## elpasolite K2NaAlF6
r2SCAN meta-GGA results
mean on site force constant (K): 40 N/m
mean on site force constant (Na): 82 N/m
mean on site force constant (Al): 404 N/m
mean on site force constant (F): 124 N/m